Simulation summary

formula & space group & system & method & remark & result \\
\hline
Zr4NbC2N3 & R3m & - & PET-OMAD-S (machine-learned potential) & - & ΔE$_f$ -1.43 eV atom⁻¹ \\
roquesite (CuInS$_2$) & - & Ti-on-Cu substitution ($\mathrm{Ti_{Cu}}$), Ti doping level: 10% & r2SCAN+rVV10 & doubtful: the moment doesn't fit the electron count, so bands are partly filled on this k-mesh & total spin moment m$_s$ of the cell 2.034 μB; maximum spin magnetic moment on a single atom 1.408 μB \\